First-principles data

With HSE06, we obtain for Tl3AlGa2S3Se3 [Cm] a calculated lowest direct bandgap of 0.931 eV.